Simulation summary

ZnO (wurtzite, P6_3mc), (0001) film with εxx = εyy = +3% in the film plane, all dipoles reversed together via the layered hexagonal structure | HSE06 on r2SCAN+rVV10 geometries | calculated band-gap energy (at the transition state) 2.86 eV
antiparallel bilayer of WSi2N4 on MoSi2N4 in AbBcBbA BaAcAaB stacking, stacking order: bottom → top, anions: uppercase, in-plane lattices: strained to match | optB86b-vdW (remark: not checked against measurements) | calculated band-gap energy 1.51 eV